At the transition-state theory on HSE06-D3(BJ)//r2SCAN+rVV10 level, tetrakis(ethylmethylamido)hafnium adsorbed on a full inhibitor layer of butylphosphonic acid (bound by BuPO3H2 + OH* → PC4H10O3* + H2O; 3.4 per nm²), less one molecule per cell, on amorphous SiO2 surface with an OH density of 4.1 nm⁻² (1.45 nm² surface unit cell) (remark: not checked against measurements; one patch of a glass that a learned potential made; the slab has a lower form; with estimated vibrations) shows a kB T² d ln k_des/dT for molecular desorption at 250 °C of 1.48 eV, a lg(k_des/s⁻¹), molecular desorption, T = 150 °C of 7.1, a lg(k_des/s⁻¹), molecular desorption, T = 250 °C of 10.5 and a lg(k_des/s⁻¹), molecular desorption, T = 350 °C of 12.8.